{"formula": "clean Mo(110)", "case": "Cl atom (bonded to 3 Mo of the surface; one of 4 alike) of reacted Si2Cl6 (split into 2 × ClSi (on Mo) and 4 × Cl (on Mo)), coverage 0.89 × 10¹⁴ cm⁻²", "xc": "r2SCAN+rVV10", "remark": "other products may be lower", "shortest Cl–Mo bond length to the surface [Å]": 2.42, "longest adsorbate–surface Cl–Mo bond [Å]": 2.62, "perpendicular height above the outermost heavy atom of the adsorbate-free substrate [Å]": 2.0}